## SrHfP$_{2}$ [R$\bar{3}$m], (10$\bar{1}$4) surface
r²SCAN results
surface energy: 0.63 J/m2

## MnRu$_{3}$ [P6$_{3}$/mmc], (20$\bar{2}$1) surface
r²SCAN results
surface energy: 2.67 J/m2

## pyrochlore Hg$_{2}$Nb$_{2}$O$_{7}$, (211) surface
r²SCAN results
remark: may be polar
surface energy: 1.06 J/m2

## RbNbB2O6 [Pna21], (100) surface
r²SCAN results
surface energy: 0.35 J/m2